Simulation summary

GGA-PBE predicts that the (001) surface plane of α-cristobalite SiO2 [#96] (thickness t = 5.3 Å) has a VBM depth below vacuum of 7.46 eV. Measurements on SiO2 (amorphous) find an ionisation energy of 9.4 eV.
r²SCAN predicts that the (100) surface of Pb4Se3Te [C2/m] (21.4 Å film) has a VBM depth below vacuum of 5.27 eV.
r²SCAN predicts that the (10-10) surface plane of TlBiTe2 [#166] (thickness t = 7.9 Å) has a VBM depth below vacuum of 4.56 eV.
HSE06@PBE gives the (11-20) surface plane of CuPt-ordered In0.5Ga0.5P (thickness t = 4.0 Å) a VBM depth below vacuum of 5.96 eV.
LDA predicts that a 2D slab of HfS2 has a VBM depth below vacuum of 6.40 eV.
rev-vdW-DF2 gives a 2D slab of WSeTe [#58] (2 monolayers) a VBM depth below vacuum of 4.98 eV.
LDA gives a 2D slab of B2O3 [#167] (4 monolayers) a VBM depth below vacuum of 7.46 eV.
GGA-PBEsol gives the (010) surface of monoclinic HfO2 [P21/c] (10.3 Å film) a VBM depth below vacuum of 3.66 eV.